Computed values

Calculations on a sheet of Bi6Te6SeS2 with hybrid DFT (HSE06) (remark: doubtful: it includes the strain energy of another functional's geometry) yield an energy of mixing from Bi2Te2Se and Bi2Te2S as such sheets of 2.314 meV/atom.